| Compound | Symmetry | System | Theory | Remark | Result |
|---|---|---|---|---|---|
| monoclinic hafnium dioxide | P2_1/c | nearest-neighbor N_i–Zr_Hf pair, charge -1, at a 3-fold site of O, C1 symmetry, local vibrational mode: the only one, mainly a stretch of O-N | r2SCAN meta-GGA | its lab check passed, but had no case like this | Δω_harm (¹⁴N → ¹⁵N at the defect N) -14.4 cm⁻¹; Δω_harm (¹⁶O → ¹⁸O at an O site 1.50 Å from the defect N) -23.5 cm⁻¹ |
| a single Mo adatom at a close-packed step, with Sn in every second site of its edge, of Mo(110) | - | - | r2SCAN+rVV10 | the adatom is metastable, as it's lower once it enters or rearranges the surface; the slab's magnetism may be an artefact; the added element's arrangement is assumed | E(step foot) − E(terrace) -0.498 eV |
| single W atom on suspended single-layer 1T-HfS2 with one V_S in the top face | - | - | r2SCAN+rVV10 | not checked against measurements; assumes that the spin changes freely | activation energy for passing through the sheet from above, starting from the landing site 2.10 eV; E_a for penetration of the sheet from below, from the landing site 2.30 eV |
| amorphous InGaZnO4 of low density (5.24 g/cm³) | - | O atom (bonded to 2 In and 2 Zn at 2.03 to 2.29 Å), defect-free, quenched sample 5 | HSE06 on r2SCAN geometries | such values missed their lab check; a learned potential made the glass | ¹⁷O NMR quadrupolar coupling parameter C_Q -1.95 MHz |
| monoclinic (P21/c) Hf0.5Zr0.5O2 with La on 12.5% of the cation sites and compensating vacancies on 3.12% of the O sites | - | clamped to the polar phase's (001) plane at -2% biaxial strain, in its own lowest orientation, one quasi-random Hf14Zr14La4O62 cell | r2SCAN+rVV10 | - | V per cation 35.01 Å3; mean of the two in-plane normal stresses (positive in tension) -8.6 GPa |
| SiCl4 adsorbed on AlN(10-10), with one NH2 on each top Al and one H on each top N | - | coverage 1.08 per nm², intact | HSE06-D3//r2SCAN+rVV10 | not checked against measurements | adsorbate binding energy E_b (more negative = stronger binding) -1.24 eV |
| reaction Ru(EtCp)* → Ru(cyclo[C(CHCH3)CHCHCHCH])* + H* on Ru/Si-terminated CsCl-type RuSi(110) | - | - | harmonic transition-state theory on RPBE//rev-vdW-DF2 | - | log10(k_f/s⁻¹) at 200 °C 0.7; log10(k_f/s⁻¹) at 300 °C 2.8; log10(k_f/s⁻¹) at 400 °C 4.3; log10 of the reverse rate coefficient in s⁻¹ per surface site at 300 °C, for unit coverages of the reacting species 10.2 |
| a-In–Ga–Zn–O with cation ratio In:Ga:Zn = 3:1:1 | - | Zn atom (bonded to 4 O; 3.76 Å from the defect) at an O vacancy (charge +2; the missing O was bonded to 2 In and 1 Zn; nearest metals In at 2.6 Å, In at 2.6 Å, Zn at 2.9 Å, Ga at 3.1 Å and In at 3.5 Å) | r2SCAN meta-GGA | not checked against measurements; a learned potential made the glass; includes a lasting rearrangement of the glass; without the cell's charged background, about 0.2 eV higher per unit of positive charge; with the core hole its sign may differ | ΔE_B(Zn 1s, initial state) with respect to the pristine-film Zn average -0.06 eV; initial-state Zn 1s core-level binding energy shift relative to the same atom in the defect-free structure 0.03 eV |